CaRuCoAs₂ (No. 119), (1 0 0) surface plane, thickness t = 5.9 Å
functional: HSE06
remark: doubtful: the cell's symmetry or starting geometry may have kept it from a lower structure
work function: 3.98 eV